First-principles data

Formula, Space group, System, Theory, Remark, Result, lab value
Hf2Ni2Al, P4/mbm, "(100) surface plane, 10.5 Å film", LDA, -, calculated band gap 0.00 eV, -
fluorite cadmium fluoride, -, "(110) surface plane, 9.5 Å film", PBE0@PBE, -, electron affinity 3.63 eV, "CdF2 (fluorite, Fm-3m): electron affinity = 4 eV (single crystal, photoemission yield)"
Ge5Si9, Imm2, -, PBE, -, calculated widest gap near the Fermi level 0.312 eV; calculated gap between filled and empty levels 0.312 eV, -
T′-La2CuO4, I4/mmm, "(100) surface, 8.0 Å film", PBEsol, doubtful, density of states within about 0.2 eV of the Fermi level 0.436 states/eV per atom, -
titanium orthosilicate, Cmmm, "(010) surface plane, 15.6 Å film", SCAN, -, calculated band gap 1.26 eV, -
AlSb2BiTe5, P3m1, -, rev-vdW-DF2, "doubtful: the average over energy may be far from the value at the Fermi level itself, and can even change the other way", density of states within about 0.4 eV of the Fermi level 0.328 states/eV per atom, -
niobium diboride, Cmmm, -, r2SCAN, -, density of states within about 0.4 eV of the Fermi level 0.309 states/eV per atom, -
FePtSi2, P2_1, -, PET-OMat-S (machine-learned potential), -, bulk modulus 197 GPa, -
platinum ditelluride, P-3m1, -, PBEsol, doubtful, mean Fermi velocity 5.410 10⁵ m/s, -
ordered Ta0.5Nb0.5As0.5P0.5, Imm2, "(100) surface plane, 10.0 Å film", PBE, doubtful: it includes the strain energy of another functional's geometry, surface energy 2.41 J/m², -
Pb2Si3C5, C2, -, PET-OMat-S (machine-learned potential), -, shear modulus (Hill average) 117.2 GPa; Young's modulus (Hill average) 280.6 GPa, -
rutile (titanium dioxide), -, "substitutional Ta impurity at the Ti site, under -1% of biaxial strain in the (001) plane, 25% Ta", PBEsol, -, lattice constant a 4.548 Å; lattice constant c 3.022 Å; mean distance from the doped site to its 6 nearest neighbours 1.974 Å; change in volume per atom 2.183 %, -
TiIrSi2, Pmn2_1, "(100) surface plane, 3.9 Å film", PBE, -, calculated band gap 0.00 eV, -
Li3AlGa2S3Se3, Cm, "(010) surface, 16.5 Å film", HSE06@PBE, -, calculated band gap 2.00 eV, -
Ti2HfCN2, Imm2, "(010) surface plane, 6.5 Å film", PET-OMAD-S (machine-learned potential), -, surface energy 1.66 J/m², -
ordered W0.75Mo0.25S2, Cm, -, LDA, -, hole mass (harmonic mean over directions) 0.641 m_e, -
LiBC5, -, "thin (010)-oriented layer, about 12 Å thick ({10-10} on the underlying hexagonal axes), with Ge for the outermost C", PBE, -, density of states within about 0.2 eV of the Fermi level 0.060 states/eV per atom, -
HfNF, F-43m, "(110) surface, 16.3 Å film", PBEsol, -, surface energy 1.12 J/m², -
ordered In0.375Al0.625P, Cm, "substitutional Se impurity at the P site (site 8 of 8), 1 in 16", PBEsol, -, substitution energy 0.49 eV, -
MgCdHgTe3, Imm2, "neutral Hg vacancy, 30-atom cell, from the pure elements", PBEsol, -, formation energy 2.05 eV, -
Sc3S2N, Immm, -, PBEsol, -, formation energy -2.02 eV per atom, -
ScBN2, C2/m, "(001) surface, 4.9 Å film", PBEsol, -, density of states within about 0.2 eV of the Fermi level 0.148 states/eV per atom, -
WTaSTe3, Pm, -, MACE-MPA-0 (machine-learned potential), -, shear modulus (Hill average) 14.32 GPa; Young's modulus (Hill average) 35.85 GPa; highest zone-centre vibration of the computed cell 262.1 cm⁻¹; Poisson's ratio (Hill average) 0.252; longitudinal speed of sound in a polycrystal 2.306 km/s; transverse speed of sound in a polycrystal 1.328 km/s, -
NaCdGa2, Fm-3m, -, r2SCAN+D4, -, volume 19.8 Å³ per atom, -